Compound; Space group; Case; Theory; Result
Ni2SbTe2; P63/mmc; -; r2SCAN+rVV10; "mean on site force constant (Ni) 129 N/m; mean on site force constant (Sb) 134 N/m; mean on site force constant (Te) 112 N/m"
orthorhombic EuHfS₃; Pnma; evaluated at temperature T = 600 K; r2SCAN meta-GGA; "frequency below which heat is carried (50%) 45 cm-1; frequency below which heat is carried (90%) 127 cm-1"
rhombohedral ordered Ga₁.₅Al₀.₅O₃; R3̄; electrons as charge carriers; r2SCAN + SOC; "Seebeck coefficient at 300 K (doping 1e+18 per cm³) -337 μV/K; Seebeck coefficient at 300 K (doping 1e+19 per cm³) -155 μV/K; Seebeck coefficient at 300 K (doping 1e+20 per cm³) -43 μV/K"
Y2AlSi2; Immm; -; r2SCAN meta-GGA; "electron phonon coupling lambda 0.39; three lowest branches share of lambda 20 %; superconducting temperature 0.34 K; superconducting temperature anisotropic 0.42 K; superconducting temperature by McMillan's formula 0.39 K; superconducting temperature by Allen and Dynes formula 0.40 K"
rhombohedral Ba₄NiO₆; R3̄c; evaluated at temperature T = 300 K; r2SCAN+U; "frequency below which heat is carried (50%) 43 cm-1; frequency below which heat is carried (90%) 164 cm-1"
cubic MnO₄Sc₂; Fd3̄m; evaluated at temperature T = 300 K; r2SCAN+U; "cubic forces at classical thermal displacements percent of harmonic 16; four phonon percent of heat carrying phonons scattering 4; tunnelling percent of conductivity 3"
rhombohedral AuS₂Sc; R3̄m; -; r2SCAN meta-GGA; "rms displacement along one axis at 298 K (Au) 0.151 Å; rms displacement along one axis at 298 K (Sc) 0.107 Å; rms displacement along one axis at 298 K (S) 0.102 Å"
Mg8ZnN6; P63/mcm; -; r2SCAN meta-GGA; "percent change of axes for 1 percent of volume (a) 0.30; percent change of axes for 1 percent of volume (c) 0.39"
orthorhombic CuKNd₂S₄; Cmcm; evaluated at temperature T = 300 K; r2SCAN meta-GGA; "lattice thermal conductivity (a) 2.9 W/(m K); lattice thermal conductivity (b) 1.5 W/(m K); lattice thermal conductivity (c) 1.8 W/(m K)"
cubic AlOSc₃; Pm3̄m; -; r2SCAN meta-GGA; "root mean square Fermi speed 0.37 ×10⁶ m/s; coupling weighted logarithmic mean phonon energy 25 meV; coupling weighted root mean square phonon energy 30 meV; lambda times mean square phonon energy 370 meV²; phonon energy below which half of lambda lies 26 meV; highest phonon energy 61 meV"
monoclinic V₂(SO₄)₃ (divanadium trisulfate); C2/c; -; r2SCAN+U and HSE06; "strongest infrared line 1017 cm-1; strongest infrared line's intensity 2490 km/mol; total infrared intensity 17615 km/mol; highest polar longitudinal frequency 1376 cm-1"
cubic Ba₂O₆RhZn; Fm3̄m; -; r2SCAN meta-GGA; "vibrational free energy (50 K) 51 meV/atom; vibrational free energy (100 K) 49 meV/atom; vibrational free energy (200 K) 37 meV/atom; vibrational free energy (298 K) 16 meV/atom; vibrational free energy (600 K) -88 meV/atom; vibrational free energy (1000 K) -283 meV/atom"